DFT results

bare Ru(0001), band of the in-plane vibration of H bonded to three Ru (the lower in wavenumber of 2 such; one mode per cell) at the reacting site after the step OMe* → H2C=O* + H* (earlier: OMe is adsorbed alone), 1.0 nm² cell by r2SCAN+rVV10 (remark: not checked against measurements; the product may have lower forms) -> IR intensity per cell with the field normal to the surface 0.0 km/mol